Computed values

- gallium(III) nitride, (Mn_Ga–Sc_Ga) defect complex, charge 0, spin 2, about Cs symmetry, nucleus: Ga with 4 N at 1.92 to 1.95 Å, 3.22 Å from the atom with the most spin, mean of 2 alike: r2SCAN on HSE06 geometries (remark: the isotropic part lacks core polarization; in a test radical the isotropic part was over 25% off the all-electron value) ⁶⁹Ga isotropic hyperfine coupling 18.7 MHz, Ga-69 dipolar hyperfine constant A_dip (A∥ = A_iso + 2A_dip) 1.08 MHz
- beta-gallia (C2/m), (Mg_Ga–S_O) defect complex, charge 0, spin 1/2, on the O site with 3 Ga at a mean 1.91 Å and the Ga site with 6 O at a mean 2.00 Å, about C1 symmetry, nucleus: Ga with 4 O at 1.82 to 1.88 Å, 2.89 Å from the atom with the most spin: r2SCAN on HSE06 geometries (remark: this charge is never the stable one; the isotropic part lacks core polarization; in a test radical the isotropic part was over 25% off the all-electron value) ⁶⁹Ga isotropic hyperfine coupling -38.6 MHz, Ga-69 dipolar hyperfine constant A_dip (A∥ = A_iso + 2A_dip) -1.05 MHz